Simulation summary

| compound | space group | functional | remark | calculated band gap [eV] |
|---|---|---|---|---|
| Cs2PbF4 | I4/mmm | HSE06 hybrid DFT | - | 4.5 |
| Tb₂CuGe₄O₁₂ | #2 | HSE06 hybrid DFT | 4f levels left out | 4.4 |
| CaAg₂HgBr₆ | #146 | r2SCAN+rVV10 | - | 1.4 |
| EuPd₃S₄ | #223 | r2SCAN meta-GGA | - | 0.0 |
| Hf3Ni4Sb2As2 | I-42m | r2SCAN meta-GGA | - | 0.5 |
| FrRbTe4 | P4/mmm | HSE06 hybrid DFT | - | 0.0 |
| BiPaSi2O8 | I-4m2 | HSE06 hybrid DFT | - | 3.5 |
| HfZrSi2O8 | I-4m2 | HSE06 hybrid DFT | - | 6.5 |